First-principles data

According to HSE06 on r2SCAN geometries, a Ga atom (bonded to 4 O; 3.39 Å from the defect) at interstitial H (charge +1; as a hydroxyl; nearest metals Zn at 2.4 Å, Ga at 2.5 Å, Ga at 2.6 Å, In at 2.8 Å and In at 3.0 Å) in amorphous InGaZnO4 of low density (4.75 g/cm³) (remark: such values missed their lab check; a learned potential made the glass; includes a lasting rearrangement of the glass) has a ⁷¹Ga QCC (C_Q) of 14.5 MHz.